DFT results

According to a mean-field microkinetic model on optB88-vdW//rev-vdW-DF2 (worse than guessing on published processes), thermal ALD of Ir on Ir(211) from Ir(cod)Cp, then N2H4 (doses: 10 Pa for 2 s then 100 Pa for 10 s, with 5 s purges, cod: 1,5-cyclooctadiene) (remark: this model missed its lab check; every site acts as a step edge in the model; the model has no sink for the precursor's carbon, so any that stays limits growth; no growth of Ir, with solid C favoured; that may be false, as this functional puts deposition too far uphill) has a net Ir atom uptake per ALD cycle at 100 °C of 0.00 atoms/nm², a net Ir atom uptake per ALD cycle at 200 °C of 0.00 atoms/nm² and a net Ir atom uptake per ALD cycle at 300 °C of 0.00 atoms/nm².

At the a mean-field microkinetic model on rev-vdW-DF2 (worse than guessing on published processes) level, thermal ALD of IrSi on Si-terminated IrSi(011) (axes b < a < c) from IrCl(CO)3, then SiH4, then H2 (doses: 10 Pa for 2 s then 100 Pa for 10 s then 100 Pa for 10 s, with 5 s purges) (remark: this model missed its lab check; growth from the precursor alone may be false; the model has no sink for the precursor's carbon, so any that stays limits growth; some by-products' volatility is assumed; no growth of IrSi, with solid SiO2 favoured; that may be false, as this functional puts deposition too far uphill) shows a net Ir atom uptake per ALD cycle at 200 °C of 0.13 atoms/nm² and a net Si atom uptake per ALD cycle at 200 °C of 0.22 atoms/nm².